First-principles data

r²SCAN run on orthorhombic GeNb5 in Cmmm, neutral vacancy on the niobium sublattice (VNb) (site 2 of 3), 24-site supercell finished: electronic density of states near the Fermi level (within about 0.4 eV) = 0.876 states/eV per atom
r2SCAN+SOC run on trigonal Mo2Nb2S3Se5 in P3m1 finished: electronic density of states near the Fermi level (within about 0.4 eV) = 0.408 states/eV per atom
r²SCAN run on orthorhombic TiZn6Zr5 in Cmmm, neutral vacancy on the zinc sublattice (VZn) (next to 1 Ti, 6 Zn and 7 Zr), 36-site supercell finished: electronic density of states near the Fermi level (within about 0.4 eV) = 0.617 states/eV per atom
GGA-PBEsol run on tetragonal Pd2TiZn in I4/mmm (remark: doubtful: the average over energy may be far from the value at the Fermi level itself, and can even change the other way) finished: electronic density of states near the Fermi level (within about 0.4 eV) = 0.715 states/eV per atom
HSE run on tetragonal Ge4Pt3RuSr2 in P-4m2, nickel dopant on a platinum site (NiPt) (4-fold site), site fraction 1/9 finished: electronic density of states near the Fermi level (within about 0.4 eV) = 0.332 states/eV per atom
vdW-DF run on K2InTiCl6 in R-3 finished: electronic density of states near the Fermi level (within about 0.4 eV) = 0.415 states/eV per atom, degree of spin polarisation around E_F = 99.66 %, largest atomic spin magnetic moment = 0.942 μB
v2-sregTM run on monoclinic AlAs4Ga2In in C2/m finished: electronic density of states near the Fermi level (within about 0.4 eV) = 0.364 states/eV per atom
HSE run on tetragonal Ir3PtSi4Zr2 in P-4m2, neutral iridium on the zirconium site (IrZr), 40-site supercell finished: electronic density of states near the Fermi level (within about 0.4 eV) = 0.297 states/eV per atom
MVS run on L12 Co3V, manganese dopant on a vanadium site (Mn_V), site fraction 1/8 (remark: doubtful) finished: electronic density of states near the Fermi level (within about 0.4 eV) = 0.864 states/eV per atom, degree of spin polarisation around E_F = -84.61 %, M_tot per cell = 21.95 μB, largest atomic spin magnetic moment = 3.583 μB
GGA-PBEsol run on Ru3Rh in P-6m2, Co substituting for Rh (site 2 of 2), 11.1% Co finished: electronic density of states near the Fermi level (within about 0.4 eV) = 0.934 states/eV per atom, degree of spin polarisation around E_F = 0.49 %, largest atomic spin magnetic moment = 0.884 μB
HSE06+D3(BJ) run on 2H-tantalum(IV) sulfide, chlorine dopant on a sulfur site (ClS), site fraction 1/16 (remark: doubtful: the cells may differ in a second way, such as a distortion that only some of them made, so their differences needn't come from the stated change) finished: electronic density of states near the Fermi level (within about 0.4 eV) = 0.351 states/eV per atom
OFR2 run on hexagonal As2CuPdSr2 in P-6m2, barium dopant on a strontium site (BaSr), site fraction 1/8 (remark: doubtful) finished: electronic density of states near the Fermi level (within about 0.4 eV) = 0.283 states/eV per atom